First-principles data

* Ni7Co3 in Amm2, +2% axial strain along [100] at fixed cross-section: PBEsol mean distance to the nearest neighbour 2.435 Å, shortest distance from Ni to its first shell of neighbours 2.427 Å, longest distance from Ni to its first shell of neighbours 2.495 Å
* SnCd5S2Se4 in C2/m, on the lattice of SnGe5S2Se4: r2SCAN mean distance to the nearest neighbour 2.768 Å, mean distance from the Cd site to its 6 nearest neighbours 2.840 Å
* VLuNO in P4/mmm, (001) in-plane biaxial strain of +4.5%, no out-of-plane cell relaxation: HSE06 mean distance to the nearest neighbour 2.240 Å, shortest distance from O to its first shell of neighbours 2.240 Å, longest distance from O to its first shell of neighbours 2.404 Å
* CuCo2Hf4 in R-3m, +2.4% axial strain along [0001] at fixed cross-section: r2SCAN mean distance to the nearest neighbour 2.673 Å, shortest distance from Co to its first shell of neighbours 2.650 Å, longest distance from Co to its first shell of neighbours 3.134 Å
* cubic SnK2Cl6, -2.25% axial strain along [110] at fixed cross-section: PBEsol mean distance to the nearest neighbour 2.655 Å, shortest distance from Sn to its first shell of neighbours 2.432 Å, longest distance from Sn to its first shell of neighbours 2.438 Å
* LiBSe2 in I-42d, -1.5% uniaxial strain along [001], other dimensions held: HSE06 mean distance to the nearest neighbour 2.176 Å, shortest distance from Li to its first shell of neighbours 2.523 Å, longest distance from Li to its first shell of neighbours 2.523 Å
* CrTiB4 in P6/mmm, at the lattice parameters of MnCrB4: PBEsol mean distance to the nearest neighbour 1.878 Å, mean distance from the Ti site to its 12 nearest neighbours 2.287 Å
* CoFe6Mn in P4/mmm, +1.5% axial strain along [001] at fixed cross-section: PBEsol mean distance to the nearest neighbour 2.424 Å, shortest distance from Co to its first shell of neighbours 2.431 Å, longest distance from Co to its first shell of neighbours 2.431 Å
* AuRh3 in Pm-3m, at the lattice parameters of Pt3Au: PBEsol mean distance to the nearest neighbour 2.797 Å, mean distance from the Rh site to its 12 nearest neighbours 2.797 Å
* Cd6Sn2Se6TeS in Imm2, at the lattice parameters of Sn2Ge6Se6TeS: r2SCAN mean distance to the nearest neighbour 2.822 Å, mean distance from the Cd site to its 6 nearest neighbours 2.886 Å
* Cu5Ti in F-43m, +1.5% axial strain along [110] at fixed cross-section: r2SCAN mean distance to the nearest neighbour 2.501 Å, shortest distance from Ti to its first shell of neighbours 2.778 Å, longest distance from Ti to its first shell of neighbours 2.930 Å
* Kr in Fm-3m: HSE06+D3 (remark: doubtful: two programs disagree under rVV10) mean distance to the nearest neighbour 4.274 Å, lattice constant a 6.044 Å, mean distance from the Kr site to its 12 nearest neighbours 4.274 Å [observed: a = 5.81 Å (fcc, below -157.39 C)]
* BiSnInAg3 in R3, under +4.5% shear between [0001] and [1-100]: r2SCAN (remark: doubtful: the cells may differ in a second way, such as a distortion that only some of them made, so their differences needn't come from the stated change) mean distance to the nearest neighbour 2.921 Å, shortest distance from In to its first shell of neighbours 3.042 Å, longest distance from In to its first shell of neighbours 3.660 Å
* Ru7Ir in Fm-3m, under +1.5% shear between [110] and [001]: r2SCAN mean distance to the nearest neighbour 2.671 Å, shortest distance from Ir to its first shell of neighbours 2.671 Å, longest distance from Ir to its first shell of neighbours 2.699 Å
* ZnK2GeSe4 in P4/nbm, at the lattice parameters of Rb2ZnGeSe4: HSE06 mean distance to the nearest neighbour 2.642 Å, mean distance from the K site to its 10 nearest neighbours 3.535 Å
* V2O5 in Pmma, at the lattice parameters of Ta2O5: r2SCAN mean distance to the nearest neighbour 1.819 Å, mean distance from the V site to its first shell of neighbours 1.959 Å
* GaS in P6_3/mmc, wurtzite-type initial configuration: PBEsol mean distance to the nearest neighbour 2.525 Å, lattice constant c 5.068 Å, shortest distance from Ga to another atom 2.525 Å
* MoZrS2Te2 in P-6m2, at the lattice parameters of TiMoS2Te2: r2SCAN+rVV10 mean distance to the nearest neighbour 2.683 Å, mean distance from the Zr site to its 6 nearest neighbours 2.912 Å
* Sc2CdCs4Cl12 in R-3m, under +2.25% shear between [11-20] and [1-100]: HSE06 mean distance to the nearest neighbour 2.740 Å, shortest distance from Cs to its first shell of neighbours 3.544 Å, longest distance from Cs to its first shell of neighbours 3.986 Å
* α-Ta2C in P-3m1, -4.5% biaxial strain in the (10-10) plane, other dimensions held: r2SCAN mean distance to the nearest neighbour 2.122 Å, shortest distance from C to its first shell of neighbours 2.122 Å, longest distance from C to its first shell of neighbours 2.172 Å
* C13H17Br2N5O2Pt in P-1, at the lattice parameters of C13H17Cl2N5O2Pt: rVV10 mean distance to the nearest neighbour 1.208 Å, mean distance from the Br site to its first shell of neighbours 2.456 Å
* ZnRu3Ta8 in P4/mmm, at the lattice parameters of Zr8Ru3Zn: PBEsol mean distance to the nearest neighbour 2.872 Å, mean distance from the Ta site to its first shell of neighbours 3.086 Å
* Pb2GeO4 in I4/mmm, at the lattice parameters of Ca2GeO4: HSE06 mean distance to the nearest neighbour 1.968 Å, mean distance from the Pb site to its 9 nearest neighbours 2.565 Å
* C6H2Ga2Cl2O4 in P-1, +1.6% axial strain along [100] at fixed cross-section: HSE06+D3 mean distance to the nearest neighbour 1.438 Å, shortest distance from Cl to its first shell of neighbours 2.123 Å, longest distance from Cl to its first shell of neighbours 2.123 Å
* Ta2PbO2F8 in P-1, at the lattice parameters of PbV2O2F8: rev-vdW-DF2 mean distance to the nearest neighbour 1.933 Å, mean distance from the Ta site to its first shell of neighbours 1.740 Å
* Au2Ag3 in R-3m, on the lattice of Pt2Ag3: r2SCAN mean distance to the nearest neighbour 2.814 Å, mean distance from the Au site to its 12 nearest neighbours 2.847 Å
* Cs2AuCuTe2 in C2/m, on the lattice of Rb2AuCuTe2: HSE06 mean distance to the nearest neighbour 2.914 Å, mean distance from the Cs site to its 9 nearest neighbours 3.830 Å
* ψ-In2Au3, (10-10) in-plane biaxial strain of +1.6%, no out-of-plane cell relaxation: r2SCAN mean distance to the nearest neighbour 2.805 Å, shortest distance from Au to its first shell of neighbours 2.778 Å, longest distance from Au to its first shell of neighbours 3.008 Å
* InF, sheet: PBEsol mean distance to the nearest neighbour 2.318 Å, height between the outermost atoms 3.143 Å, lattice constant a 4.597 Å, lattice constant b 5.633 Å, mean distance from the In site to its 5 nearest neighbours 2.664 Å
* Sr2AuHg3 in Imm2, on the lattice of Sr2AuZn3: r2SCAN mean distance to the nearest neighbour 2.838 Å, mean distance from the Hg site to its 3 nearest neighbours 2.612 Å
* γ′-Co3Ti, +2.4% axial strain along [111] at fixed cross-section: PBEsol mean distance to the nearest neighbour 2.513 Å, shortest distance from Ti to its first shell of neighbours 2.513 Å, longest distance from Ti to its first shell of neighbours 2.553 Å
* MoC in P63/mmc, on the lattice of MoN: PBEsol mean distance to the nearest neighbour 2.160 Å, mean distance from the C site to its 6 nearest neighbours 2.160 Å